DFT results

Compound  Symmetry  Case  Theory  Work function Φ [eV]
ScFeSi (2 0 1) surface  No. 62  -  DFT-r2SCAN  3.88
CaTa2N2  R-3m  (0001) surface  DFT-r2SCAN  3.26
alpha-manganese arsenide (10-12) surface  -  -  DFT-r2SCAN  4.45
Hf3GeN2  P63/mmc  (10-10) surface  DFT-r2SCAN  2.95
ThMn2Pt3Sb3 (0 1 0) surface  No. 44  -  DFT-r2SCAN  4.88
Rh5Bi8 (1 1 1) surface  No. 2  -  r2SCAN+rVV10  4.09
KIr3O6 (0 0 1) surface  No. 63  -  DFT-r2SCAN  2.50
VGa3 (1 1 2) surface  No. 139  -  r2SCAN+rVV10  4.37
KAu2  P6/mmm  (10-11) surface  r2SCAN+rVV10  2.69
PtBe (1 0 2) surface  No. 123  -  DFT-r2SCAN  4.90
Ti3Ga2N2 (0001) surface  No. 166  -  DFT-r2SCAN  4.28
NiZn3 (1 1 0) surface  No. 139  spin-paired calculation  DFT-r2SCAN  4.56